Computed values

At the r2SCAN+rVV10 level, C₁₅H₁₁NO₄S [P1̄] shows an average partial charge on carbon by Bader partitioning of 0.11 e, an average partial charge on hydrogen by Bader partitioning of 0.17 e, an average partial charge on oxygen by Bader partitioning of -1.30 e, an average partial charge on nitrogen by Bader partitioning of -1.46 e and an average partial charge on sulfur by Bader partitioning of 3.22 e.

According to r²SCAN, LaAs₅ [P2₁/m] has an average QTAIM atomic volume of La of 23.2 Å3 and an average QTAIM atomic volume of As of 25.3 Å3.

At the r²SCAN level, Sr₆RhGa [Amm2] shows a theoretical E_g of 0.00 eV.

At the r²SCAN level, AgAu₂ [Immm] (remark: metallic, and in good metals electrons carry most of the heat) shows a B/G of 5.05, a longitudinal elastic wave velocity (v_l) of 3.29 km/s, a v_t of 1.30 km/s, a mean sound speed of 1.47 km/s, a Debye temperature of 169 K and a κ_min of 0.49 W/m·K.